Calculated properties

## In 4-atom cluster on α-cristobalite SiO2(101) with 4.9 F per square nanometre, lowest total energy among the structures sampled, no cluster-surface reaction
HSE06+D3(BJ)//r2SCAN+rVV10 results
remark: the same calculation in r2SCAN+rVV10 missed its lab check
Eb = [n E_adatom/slab − E_cluster/slab − (n − 1) E_slab]/n: 1.00 eV
energy released per atom on forming the adsorbed cluster from free gas-phase atoms (positive if exothermic): 1.41 eV
energy required to break up into separate 2- and 2-atom clusters on the surface: 1.80 eV

## low-density a-InGaZnO4 (ρ = 5.24 g/cm³), In atom (bonded to 5 O; 3.74 Å from the defect) at interstitial H (charge -1; as H on metal; nearest metals Zn at 1.6 Å, Zn at 2.6 Å, Ga at 2.7 Å, Zn at 3.1 Å and In at 3.1 Å)
r2SCAN results
remark: such values missed their lab check, which had only other elements; a learned potential made the glass; usually not the lowest form at this charge
¹¹⁵In C_Q: 196 MHz
electric field gradient asymmetry parameter: 0.76